First-principles data

SrSi2-type BaSi2, Er substitutional on Ba, 1-in-8 replacement by DFT-PBEsol => maximum site-projected spin moment 2.377 μ_B
VRbBr3 (P63/mmc, hexagonal), (10-10) facet, 6.3-Å-thick slab by DFT-HSE06 => maximum site-projected spin moment 2.676 μ_B